First-principles data

silanol-terminated SiO2 (α-cristobalite, (101) face) with 4.9 single ≡Si–OH sites per nm², O atom (in C2H6InO3; bonded to 2 O) of the adsorbed product of the step O-InMe2* + O3 → O-InMe(CH2-OOOH)* (earlier: InMe3 binds at O-H and loses Me as CH4), adsorption density 0.61 nm⁻² by r2SCAN ΔSCF on r2SCAN+rVV10 geometries (remark: its lab check passed, but had no case like this; the product may have lower forms; less sure, as electrons probably drifted into a level that the hole pulls down) => O 1s XPS binding energy referred to the vacuum level of the surface before adsorption and calibrated to a single measured peak 540.25 eV, O 1s relative binding energy (substrate line set to zero) 2.28 eV, final-state contribution to the O 1s core-level shift relative to the substrate peak -0.80 eV
clean amorphous InGaZnO4 surface, O atom (bonded to C, and to Zn of the surface) of intact adsorbed dicobalt hexacarbonyl tert-butylacetylene, adsorption density 0.86 nm⁻² by HSE06 ΔSCF on r2SCAN+rVV10 geometries (remark: its lab check passed, but had no case like this; one small patch, and a learned potential made the glass) => O 1s XPS binding energy referred to the vacuum level of the surface before adsorption and calibrated to a single measured peak 539.69 eV, O 1s relative binding energy (substrate line set to zero) 3.65 eV
hydroxylated monoclinic HfO2(-111), with 2.3 terminal OH and 2.3 bridging OH per nm², O atom (in C8H13HfO; bonded to C and Hf, and to Hf of the surface) of the adsorbed product of the step O-H* + Hf(MeCp)2Me(OMe) → O-Hf(MeCp)Me(OMe)* + MeCpH, coverage 0.76 per nm² by r2SCAN ΔSCF on r2SCAN+rVV10 geometries (remark: its lab check passed, but had no case like this; the product may have lower forms) => O 1s XPS binding energy referred to the vacuum level of the surface before adsorption and calibrated to a single measured peak 536.94 eV, O 1s relative binding energy (substrate line set to zero) 1.74 eV, initial-state term of ΔEB(O 1s) relative to the substrate line 1.05 eV, final-state contribution to the O 1s core-level shift relative to the substrate peak 0.69 eV
(2×2)-O_hcp/Ru(0001) at θ_O = 0.25, surface O atom (bonded to Ru, and to Ti of the adsorbate; 0.9 Å above the adsorbate-free surface's top heavy atom) beside reacted TiI4 (split into ITi (on O and Ru) and 3 × I (on Ru)), adsorption density 0.99 nm⁻² by r2SCAN ΔSCF on r2SCAN+rVV10 geometries (remark: its lab check passed, but had no case like this; other products may be lower) => O 1s core-level binding energy relative to EF (calibrated against one experimental peak) 529.29 eV
fluorinated α-Al2O3(0001), with 5.1 terminal F and 5.1 bridging F per nm² by PBEsol ΔSCF on r2SCAN+rVV10 geometries (remark: its lab check passed, but had no case like this) => interior O 1s BE (depth ≈ 6 Å, vs. E_vac, one-point calibration to experiment) 539.44 eV
hydroxylated wurtzite ZnO(0001) surface with 5.6 OH per nm² in bridge sites, surface O atom (bonded to Zn, and to Zr of the adsorbate; 0.5 Å above the adsorbate-free surface's top heavy atom) beside the adsorbed product of the step O-H* + ZrCl4 → O-ZrCl3* + HCl, adsorption density 0.92 nm⁻² by HSE06 ΔSCF on r2SCAN+rVV10 geometries (remark: its lab check passed, but had no case like this; the slab has an unscreened polarization field; the slab's own field lowers the top's lines by roughly 0.2 eV against the substrate's; the product may have lower forms) => O 1s XPS binding energy referred to the vacuum level of the surface before adsorption and calibrated to a single measured peak 532.77 eV, O 1s relative binding energy (substrate line set to zero) -0.34 eV
pristine molybdenum (110) substrate, O atom (bonded to C; one of 3 alike) of intact adsorbed Mo(CO)6, adsorption density 0.89 nm⁻² by PBEsol ΔSCF on r2SCAN+rVV10 geometries (remark: its lab check passed, but had no case like this; partly dissociated, with a bond stretched by over 18%; a charge-transfer final state, so the main line may lie higher) => O 1s core-level binding energy relative to EF (calibrated against one experimental peak) 532.63 eV